Simulation summary

Formula & Space group & Method & Electron density-of-states effective mass [m_e] & m*$_{DOS}$,h [m_e] & Smallest splitting between the lowest and next conduction bands near the conduction band minimum [eV] & Lightest principal electron mass [m_e] & Electron effective mass in the heaviest direction [m_e] & Splitting between the spin-up and spin-down conduction band minima [eV] \\
\hline
HfTeO5 & P21/c & DFT-r2SCAN & 1.01 & 5.10 & 0.00 & 0.57 & 4.12 & 0.00 \\
monoclinic Ba$_{2}$PrRuO$_{6}$ & No. 12 & r2SCAN+rVV10 & 1.55 & 4.74 & 0.45 & 0.59 & 1.16 & 0.00 \\